Simulation summary

transition-state theory on r2SCAN+rVV10 (no better than guessing on published processes) gives the initial uptake of Ge2H6 with no inhibitor on bare Si0.5Ge0.5(100), with buckled dimers (p(2×2)) versus amorphous SiO2 with 4.1 OH per nm² (precursor at 10 Pa) (remark: this method missed its lab check on sticking probabilities; first steps on ideal surfaces, not a film's selectivity; one patch of a glass that a learned potential made; the limits are for a further step that takes 1 s or no time; the slab has a lower form; this approach missed its lab check on selectivity; uptake on bare SiGe may be too low) a lower limit of log10 of the uptake rate on bare SiGe over that on SiO2 (500 °C) of 8.8, a lower limit of log10 of the uptake rate on bare SiGe over that on SiO2 (600 °C) of 6.7, a upper limit of log10 of the uptake rate on bare SiGe over that on SiO2 (500 °C) of 10.7 and a upper limit of log10 of the uptake rate on bare SiGe over that on SiO2 (600 °C) of 9.4.